Simulation summary

## glassy InGaZnO4, O atom (bonded to 3 In; to 3 In and 1 Ga without the defect; 1.60 Å from the defect) at an O vacancy (charge +2; the missing O was bonded to 2 In and 1 Zn; nearest metals In at 1.9 Å, In at 2.3 Å, Zn at 2.4 Å, Ga at 3.4 Å and Ga at 3.5 Å)
r2SCAN meta-GGA results
remark: not checked against measurements; a learned potential made the glass; includes a lasting rearrangement of the glass; without the cell's charged background, about 0.2 eV higher per unit of positive charge; with the core hole its sign may differ
initial-state O 1s core-level binding energy shift relative to the O average in the defect-free film: 0.17 eV
O 1s binding energy shift in the initial-state approximation, relative to the same atom without the defect: 0.05 eV